Simulation summary

[rev-vdW-DF2] bilayer of GaSe-type Ga2SSe (Se-Ga-Ga-S from the bottom) on PtSe2 in AbC AccA stacking, sites lettered from the bottom, anions in capitals, strained to a common lattice (remark: not checked against measurements): ΔV (top vacuum − bottom vacuum) = -15.6 mV, in-plane rigid-layer mode frequency = 15.2 cm-1, interlayer breathing mode frequency in the rigid-layer approximation = 25.5 cm-1
[r2SCAN+rVV10//rev-vdW-DF2] Ru(acac)3(ads) → Ru(acac)2(ads) + acac(ads) on C2H5-precovered Ru(0001) (3.1 C2H5/nm²), 1.59 nm² cell, acac: acetylacetonate (remark: the same calculation in rev-vdW-DF2 missed its lab check on clean surfaces' barriers; a lower path may have been missed; any barrier to entering the layer is left out; only an estimate, as no saddle converged): apparent activation energy relative to the gas-phase reactant = -1.68 eV
[transition-state theory with Eckart tunneling on ωB97M-V//ωB97X-D3(BJ) (ωB97X-V for some structures)] gas-phase reaction MoOCl4 + Si(CH3)(OSiH3)3 → Mo(OSi(OSiH3)3)(CH3)Cl4, second reactant: a molecular model of a methyl; surface modeled: a low-k organosilicate (remark: not checked against measurements; a lower saddle may exist): log₁₀ of the rate coefficient in cm³ molecule⁻¹ s⁻¹ at 100 °C in the high-pressure limit = -45.6, log₁₀ of the rate coefficient in cm³ molecule⁻¹ s⁻¹ at 200 °C in the high-pressure limit = -39.4, log₁₀ of the rate coefficient in cm³ molecule⁻¹ s⁻¹ at 300 °C in the high-pressure limit = -35.4, log₁₀ of the rate coefficient in cm³ molecule⁻¹ s⁻¹ at 400 °C in the high-pressure limit = -32.5
[DFT (r2SCAN)] m-zirconium(IV) oxide, substitutional Se impurity at the O site, on the O site with 4 Zr neighbours at a mean 2.21 Å, net spin 1 μB at charge +5 and 0 μB at charge +4 (remark: it has rearranged away from the named sites; one charge is never the lowest (negative U); an unsure charge correction; one charge would lose its carrier to a band): offset ΔQ of the potential energy curve minima for charge states +5 and +4 = 1.91 amu^½ Å, largest shift in atomic position between the relaxed +5 and +4 charge states = 0.11 Å
[r2SCAN ΔSCF on r2SCAN+rVV10 geometries] OH-terminated α-cristobalite SiO2(101) bearing 4.9 single Si–OH groups per square nanometer, C atom (in C8H17N2Ni; bonded to H, N and 2 C; C-N 1.46 Å, C-C 1.52 to 1.53 Å) of the adsorbed product of the step O-H* + Ni(iPr-amd)2 → O-Ni(iPr-amd)* + HiPr-amd (iPr-amd = N,N'-diisopropylacetamidinato), coverage 0.61 per nm² (remark: not checked against measurements; the product may have lower forms): EB(C 1s) − EB(C 1s of C bonded to 4 H in gas-phase CH4) = 0.98 eV, initial-state contribution to the C 1s core-level shift relative to C bonded to 4 H in gas-phase CH4 = 2.70 eV, screening contribution to the C 1s binding energy shift with respect to C bound to 4 H atoms in gaseous CH4 = -1.72 eV
[hybrid DFT (HSE06)] vacant Si site near the interface of SiO2 on 4H-SiC(11-20), 3.8 Å into the 4H-SiC from interface 1, at a site bonded to 4 C (remark: one site in one model; one charge is only metastable; this method missed its lab check): position of the -3/-4 charge transition level relative to the valence-band maximum of 4H-SiC = 3.41 eV, depth of the -3/-4 charge transition level below the conduction band edge of 4H-SiC = -0.28 eV, (-3/-4) charge transition level above the a-SiO2 VBM = 5.80 eV, thermodynamic transition level (-3/-4), energy below the conduction band minimum of amorphous SiO2 = 1.67 eV
[HSE06 on r2SCAN geometries] indium gallium oxide (amorphous, 1 In per 2 Ga), O atom (bonded to 1 In and 2 Ga; 3.63 Å from the defect) at an O vacancy holding two H (charge +2; as one H on metal and a hydroxyl; the missing O was bonded to 3 Ga; nearest metals Ga at 1.8 Å, Ga at 2.3 Å, Ga at 2.7 Å, Ga at 3.0 Å and Ga at 3.0 Å) (remark: such values missed their lab check; a learned potential made the glass): NQCC C_Q for ¹⁷O = 6.25 MHz
[r2SCAN+rVV10//rev-vdW-DF2] surface-bound SiFI2 on (210)-oriented HfSi (silicon termination, axial lengths b < c < a) (remark: the same calculation in rev-vdW-DF2 missed its lab check): formation energy with HF(g), SiH4(g), HI(g) and H2(g) as reference species = -4.96 eV
[HSE06 on r2SCAN geometries] amorphous phase of In-Ga-Zn-O with 1:4:1 cation stoichiometry, Zn atom (bonded to 4 O; 2.73 Å from the defect) at an O vacancy (charge 0; the missing O was bonded to 2 Ga; nearest metals Ga at 1.7 Å, Ga at 1.7 Å, Zn at 2.7 Å, Ga at 2.9 Å and Zn at 3.1 Å) (remark: such values missed their lab check; a learned potential made the glass): ⁶⁷Zn quadrupolar coupling constant C_Q = -22.0 MHz
[HSE06 on r2SCAN geometries] gallium zinc oxide (amorphous, 5 Ga per 1 Zn), O atom (bonded to 3 Ga; 3.78 Å from the defect) at an O vacancy (charge +2; the missing O was bonded to 2 Ga and 1 Zn; nearest metals Ga at 2.0 Å, Ga at 2.1 Å, Zn at 2.5 Å, Ga at 3.6 Å and Zn at 3.7 Å) (remark: such values missed their lab check; a learned potential made the glass): NQCC C_Q for ¹⁷O = 6.10 MHz
[HSE06 on r2SCAN geometries] gallium zinc oxide (amorphous, 1 Ga per 2 Zn), Zn atom (bonded to 4 O; 3.27 Å from the defect) at an O vacancy holding two H (charge 0; as two H on metals; the missing O was bonded to 1 Ga and 3 Zn; nearest metals Ga at 1.8 Å, Zn at 2.1 Å, Zn at 2.2 Å, Zn at 3.1 Å and Zn at 3.2 Å) (remark: such values missed their lab check; a learned potential made the glass; includes a lasting rearrangement of the glass): ⁶⁷Zn quadrupolar coupling constant C_Q = -19.7 MHz
[r2SCAN on HSE06 geometries] β-Ga2O3 (C2/m), Fe on Ga's site next to S on O's site, charge +2, spin 5/2, on the O site with 3 Ga at a mean 1.91 Å and the Ga site with 6 O at a mean 2.00 Å, about C1 symmetry, nucleus: O with 3 Ga at 1.89 to 2.07 Å and 1 Fe at 2.10 Å, 2.1 Å from the atom with the most spin: oxygen-17 quadrupole coupling constant (QCC) = -2.18 MHz, net spin within the atom's Voronoi cell = 0.082 electrons